First-principles data

1. MgBe2H6 (P21/c, No. 14): HSE computed direct band gap 5.91 eV
2. Ag3VO4 (C2/c): DD-r2SCANH with spin-orbit coupling E_g^dir − E_g (DD-r2SCANH) 0.39 eV
3. GdMo5O8 (P21/c, No. 14): r2SCAN+U bulk modulus B 114 GPa
4. V2MoO5 (C2/c): r2SCAN+U density 5.43 g cm⁻³, ΔE vs. competing phases 21 meV atom⁻¹, density of states at the Fermi energy 0.13 per eV per atom
5. LaNi2Au3Sb4 (Pm, No. 6): r2SCAN+rVV10 net spin moment 0.00 Bohr magnetons per atom
6. Nb2Mn4Al3C3 (Cmcm), double counting: fixed, bands: r2scan, kelvin: 600: r2SCAN+DMFT at 600 K with a fixed double counting, paramagnetic paramagnetic DMFT band gap 0.0 eV, maximum persistent local magnetic moment along one axis in the paramagnetic state (DMFT) 0.54 μ_B, largest equal-time local moment along one axis in DMFT 2.01 μ_B
7. SnP2O7 (R-3): r²SCAN bulk modulus B 62 GPa
8. AgInSe2 (silver indium selenide) (R-3m, No. 166): r²SCAN density 7.00 g cm⁻³, ΔE vs. competing phases 66 meV atom⁻¹, cohesive energy (E_coh) 3.05 eV atom⁻¹, density of states at the Fermi energy 0.15 per eV per atom [measured: AgInSe2 (I-42d): cohesive energy = 3.122 eV per atom (heat of atomization); AgInSe2 (chalcopyrite, I-42d): density = 5.81 g/cm³ (X-ray)]
9. AgInSn2As4 (I-4, No. 82): r2SCAN+rVV10 shear elastic modulus 25 GPa, tensile modulus 65 GPa
10. NaCr2OF5(011) (Pmc21, No. 26): r2SCAN+U (remark: may be polar) surface energy 0.89 J/m2
11. Mg2Mn2SnSb (P4mm, No. 99): r²SCAN atomic volume 20.9 Å3/atom
12. HfTiMnNiSi2 (P21/m): r2SCAN+Gutzwiller quasiparticle mass renormalisation m*/m_DFT within the Gutzwiller approximation (GA) 1.13, Sommerfeld coefficient γ per formula unit in the Gutzwiller approximation 13.2 mJ/(mol K²), Gutzwiller rms local moment √⟨m_z²⟩ at the most magnetic site 1.88 μ_B